With GGA-PBEsol, we obtain for P substituting for Se in Be3ZnS3Se in R3m (1 in 4) (remark: doubtful: the moment doesn't fit the electron count, so bands are partly filled on this k-mesh) a net magnetic moment of the simulation cell (spin only) of 0.556 Bohr magnetons and a maximum local spin moment of 0.106 Bohr magnetons. Calculations on Nb substituting for Ge in ilmenite-type ZnGeO3 in R-3 (12.5% Nb) with r²SCAN yield a net magnetic moment of the simulation cell (spin only) of 0.926 Bohr magnetons and a maximum local spin moment of 0.490 Bohr magnetons. With r²SCAN, we obtain for a substitutional Cd impurity at the In site (Cd_In) (4-fold site) in MgZnIn4O8 in R3m, #160 (12.5% Cd) a net magnetic moment of the simulation cell (spin only) of 1 Bohr magnetons and a maximum local spin moment of 0.148 Bohr magnetons. With BLYP, we obtain for In substituting for Si in Sr3Fe3Si2NbO14 in P321 (1 in 6) (remark: not the ground state) a net magnetic moment of the simulation cell (spin only) of 44 Bohr magnetons and a maximum local spin moment of 3.869 Bohr magnetons. With r2SCAN+D3(BJ)-ATM, we obtain for a substitutional Be impurity at the Sn site (Be_Sn) in copper zinc tin sulphide (Cu2ZnSnS4) in I-4, #82 (1 in 4) (remark: doubtful: the moment doesn't fit the electron count, so bands are partly filled on this k-mesh) a net magnetic moment of the simulation cell (spin only) of 0.803 Bohr magnetons and a maximum local spin moment of 0.099 Bohr magnetons. Calculations on a neutral Sr vacancy (V_Sr) in BaSr2S3 in P-3m1, #164 (24-atom cell) with GGA-PBEsol (remark: doubtful: the moment doesn't fit the electron count, so bands are partly filled on this k-mesh) yield a net magnetic moment of the simulation cell (spin only) of 1.667 Bohr magnetons and a maximum local spin moment of 0.214 Bohr magnetons. With GGA-PBEsol, we obtain for a substitutional Ir impurity at the Cu site (Ir_Cu) in chalcopyrite copper aluminum selenide in I-42d, #122 (1 in 10) a net magnetic moment of the simulation cell (spin only) of 2 Bohr magnetons and a maximum local spin moment of 0.875 Bohr magnetons. With r²SCAN, we obtain for a neutral Ni interstitial (Ni_i) in Rb2NiBr4Cl2 in I4/mmm, #139 (36-atom cell) (remark: doubtful: the moment doesn't fit the electron count, so bands are partly filled on this k-mesh) a net magnetic moment of the simulation cell (spin only) of 3.799 Bohr magnetons and a maximum local spin moment of 1.065 Bohr magnetons. With r2SCAN+rVV10, we obtain for a substitutional Fe impurity at the Ti site (Fe_Ti) in Sr3Ti2SnO9 in P-3m1, #164 (1 in 4) a net magnetic moment of the simulation cell (spin only) of 4 Bohr magnetons and a maximum local spin moment of 3.377 Bohr magnetons. With GGA-PBEsol, we obtain for a neutral Fe vacancy in K2FeO6I in Fm-3m (40-atom cell) (remark: not the ground state; doubtful: the moment doesn't fit the electron count, so bands are partly filled on this k-mesh) a net magnetic moment of the simulation cell (spin only) of 15.41 Bohr magnetons and a maximum local spin moment of 3.412 Bohr magnetons. With r²SCAN, we obtain for a substitutional Br impurity at the F site (Br_F) (3-fold site) in Na2CrF4 in P21/c, #14 (1 in 16) a net magnetic moment of the simulation cell (spin only) of 16 Bohr magnetons and a maximum local spin moment of 3.292 Bohr magnetons. With GGA-PBEsol, we obtain for a substitutional Al impurity at the Zn site (Al_Zn) (4-fold site) in Zn3Ga2Si3N8 in Cmm2, #35 (1 in 6) (remark: doubtful) a net magnetic moment of the simulation cell (spin only) of 0.474 Bohr magnetons and a maximum local spin moment of 0.019 Bohr magnetons. With r²SCAN, we obtain for a substitutional Ru impurity at the As site (Ru_As) (6-fold site) in diarsenic triselenide (As2Se3) in C2/m, #12 (1 in 12) (remark: doubtful: the moment doesn't fit the electron count, so bands are partly filled on this k-mesh) a net magnetic moment of the simulation cell (spin only) of 0.749 Bohr magnetons and a maximum local spin moment of 0.398 Bohr magnetons. With GAM, we obtain for Pt substituting for In (site 2 of 2) in γ-InSe in R3m (1 in 14) a net magnetic moment of the simulation cell (spin only) of 1 Bohr magnetons and a maximum local spin moment of 0.385 Bohr magnetons. With WC, we obtain for a neutral Li vacancy (V_Li) in LiMnAsO5 in P-1, #2 (32-atom cell) a net magnetic moment of the simulation cell (spin only) of 1 Bohr magnetons and a maximum local spin moment of 2.509 Bohr magnetons. Calculations on a substitutional C impurity at the O site (C_O) (1-fold site) in tetragonal lead(II) titanate in P4mm, #99 (1 in 18) with r²SCAN yield a net magnetic moment of the simulation cell (spin only) of 2 Bohr magnetons and a maximum local spin moment of 0.914 Bohr magnetons.